{"compound": "single molybdenum adatom on the (100) surface of copper with quarter-monolayer carbon coverage", "method": "RPBE", "remark": "the same calculation in r2SCAN+rVV10 missed its lab check on metal adatoms; the adatom is metastable, as it's lower once it enters or rearranges the surface; the added element's arrangement is assumed", "E_ads (vs. isolated atom, negative = bound) [eV]": -3.244}
{"compound": "single Mo adatom on the Ru_0.75Mg_0.25 top layer of Ru(0001)", "method": "RPBE", "remark": "the same calculation in r2SCAN+rVV10 missed its lab check on metal adatoms; the added element's arrangement is assumed", "E_ads (vs. isolated atom, negative = bound) [eV]": -5.197}